Compound & Theory & Conduction band offset (TlBiTe₂ relative to WS₂) [eV] \\
\hline
R-3m TlBiTe2(0001) on P63/mmc WS2(0001) & r²SCAN+rVV10 with HSE06 band edges & -0.43 \\